Calculations on SrB₂ZrS₃O₃ (space group P1) with HSE06 yield a calculated bandgap of 3.35 eV.
Calculations on GaAg₅Ca (space group I4̄m2) with r2SCAN yield a calculated bandgap of 0.00 eV.